Crystal & Symmetry & System & Theory & Remark & Surface energy [J/m2] \\
\hline
orthorhombic perovskite LaYO$_3$ & - & (001) slab, d$_{slab}$ = 11.7 Å & r2SCAN+D3(BJ)-ATM & - & 1.37 \\
Sc$_2$S$_3$ & No. 70 & (001) slab, d$_{slab}$ = 10.9 Å & DFT (LDA) & doubtful: it includes the strain energy of another functional's geometry & 0.68 \\
HfTiNi$_2$ & No. 166 & (11$\bar{2}$0) slab, d$_{slab}$ = 8.3 Å & DFT-PBEsol & - & 2.08 \\
KO3I & P21/m & (010) surface, 9.6 Å film & vdW-DF2 & doubtful: it includes the strain energy of another functional's geometry & 0.37 \\
SnSi6C & Cm & (010) surface, 7.3 Å film & TPSS & doubtful: it includes the strain energy of another functional's geometry & 0.94 \\
HgZnSeTe & No. 31 & (110) slab, d$_{slab}$ = 7.7 Å & DFT-r2SCAN & - & 0.35 \\
TiCu$_2$Ga & No. 225 & (110) slab, d$_{slab}$ = 8.4 Å & mBEEF & doubtful: it includes the strain energy of another functional's geometry & 1.70 \\
Ga$_3$NP$_2$ & No. 44 & (010) slab, d$_{slab}$ = 16.4 Å & DFT-r2SCAN & - & 0.91 \\